Computed values

1. bare RuAl(110), S atom (bonded to 2 Ru and Al of the surface) of reacted COS (split into CO (on Ru) and S (on Al and Ru)), coverage 1.00 per nm²: r²SCAN ΔSCF on r²SCAN+rVV10 geometries (remark: not checked against measurements; other products may be lower) S 2p3/2 core-level shift (CLS) from S bound to C in gas-phase COS after conversion to the vacuum scale by adding the adsorbate-free surface's work function -4.63 eV, initial-state component of the S 2p3/2 binding energy shift with respect to S bound to C in gaseous COS, vacuum-referenced by adding the adsorbate-free surface's work function -0.20 eV, final-state effect on the S 2p3/2 core-electron binding energy shift from S bonded to C in gaseous COS, with energy scales aligned by adding the adsorbate-free surface's work function -4.43 eV
2. clean (110) surface of molybdenum, S atom (bonded to 2 C, and to Mo of the surface) of intact adsorbed thiophene, adsorbate coverage of 0.89 per nm²: RPBE ΔSCF on r²SCAN+rVV10 geometries (remark: not checked against measurements; at best metastable, as a reacted form is lower) core-level S 2p3/2 binding-energy shift (relative to S bonded to 2 C in gaseous thiophene, after adding the adsorbate-free surface's work function) -2.13 eV